DFT results

1. trigonal AmO6Pa2 (P-3m1): DFT (r2SCAN) electrons per atom (filled shells, Am 5f) 6.4, band centre from the Fermi level (filled shells, Am 5f) -1.17 eV, electrons per atom (filled shells, O 2p) 4.6, band centre from the Fermi level (filled shells, O 2p) -5.56 eV
2. triclinic C14H17N5O (P-1): r²SCAN+rVV10 electrons per atom (filled shells, C 2p) 2.9, band centre from the valence band top (filled shells, C 2p) -4.48 eV, electrons per atom (filled shells, H 1s) 0.7, band centre from the valence band top (filled shells, H 1s) -4.68 eV, electrons per atom (filled shells, O 2p) 3.8, band centre from the valence band top (filled shells, O 2p) -5.82 eV
3. Ba2La3NpN6 (C2/m): DFT (r2SCAN) electrons per atom (filled shells, Ba 5p) 5.8, band centre from the Fermi level (filled shells, Ba 5p) -13.42 eV, electrons per atom (filled shells, La 5d) 1.6, band centre from the Fermi level (filled shells, La 5d) -2.74 eV, electrons per atom (filled shells, La 4f) 0.2, band centre from the Fermi level (filled shells, La 4f) -2.41 eV
4. tetragonal HfRhScZr (P4mm): DFT (r2SCAN) electrons per atom (filled shells, Sc 3d) 1.7, band centre from the Fermi level (filled shells, Sc 3d) -1.91 eV, electrons per atom (filled shells, Hf 5d) 2.9, band centre from the Fermi level (filled shells, Hf 5d) -2.18 eV, electrons per atom (filled shells, Zr 4d) 3.2, band centre from the Fermi level (filled shells, Zr 4d) -1.25 eV
5. cubic Ba2O6ReYb (Fm-3m): DFT (r2SCAN) electrons per atom (filled shells, Re 5d) 4.2, band centre from the Fermi level (filled shells, Re 5d) -5.34 eV, electrons per atom (filled shells, O 2p) 5.0, band centre from the Fermi level (filled shells, O 2p) -4.52 eV
6. triclinic Cr3H9O15S2 (P1): r²SCAN+U+rVV10 electrons per atom (filled shells, O 2p) 4.9, band centre from the valence band top (filled shells, O 2p) -4.18 eV
7. orthorhombic F4H2O3Te2 (Fdd2): r²SCAN+rVV10 electrons per atom (filled shells, O 2p) 5.0, band centre from the valence band top (filled shells, O 2p) -2.66 eV, electrons per atom (filled shells, F 2p) 5.6, band centre from the valence band top (filled shells, F 2p) -2.77 eV
8. K6InS4 (P63mc): r²SCAN+rVV10 electrons per atom (filled shells, K 3p) 5.9, band centre from the Fermi level (filled shells, K 3p) -16.41 eV, electrons per atom (filled shells, In 5s) 1.0, band centre from the Fermi level (filled shells, In 5s) -8.47 eV, electrons per atom (filled shells, In 5p) 1.7, electrons per atom (filled shells, S 3p) 5.1